DFT results

Compound  System  Method  Remark  log10 of the attempt frequency for reaction from the adsorbed state in s⁻¹ at 250 °C  log10 k_fwd (k_fwd in s⁻¹, adsorbed reactant) at 250 °C
clean ruthenium (0001) surface  reaction [C3H4F3S]* + Hf(NMe2)4 → NMe2* + [C3H4F3S]Hf(NMe2)3 (Hf(NMe2)4 = tetrakis(dimethylamido)hafnium) at a full inhibitor layer of CF3C2H4SH (bound by CF3C2H4SH → C3H4SF3* + ½ H2; 5.7 per nm²), at a gas pressure of 10 Pa, in a 1.57 nm² simulation cell  transition-state theory on r²SCAN+rVV10  not checked against measurements; a surface atom is drawn up, over an unknown barrier; an inhibitor lifts off the surface, over an unknown barrier; from a constrained structure, not a true saddle; with estimated vibrations  8.6  -67.8